Computed values

At the HSE06 (relaxed in HSE06) + transition-state theory with r2SCAN prefactors level, interstitial H in amorphous In-Ga-Zn oxide (In:Ga:Zn = 2:2:1) (168-atom sample no. 7) (remark: a learned potential made the glass; the activation energy is too high, to judge by measurements) shows an activation energy for defect diffusion (charge +1, 100–400 °C) of 1.02 eV and a log₁₀(D₀ / cm² s⁻¹) for charge state +1, 100–400 °C of -1.7. At the HSE06 + transition-state theory with r2SCAN prefactors level, V_O defect in amorphous In-Ga-Zn oxide, In/Ga/Zn = 1/1/2 (162-atom sample no. 4) (remark: a learned potential made the glass; not checked against measurements; corrected for the glass's own relaxation) shows an activation energy for defect diffusion (charge +2, 100–400 °C) of 1.16 eV and a log₁₀(D₀ / cm² s⁻¹) for charge state +2, 100–400 °C of -2.1.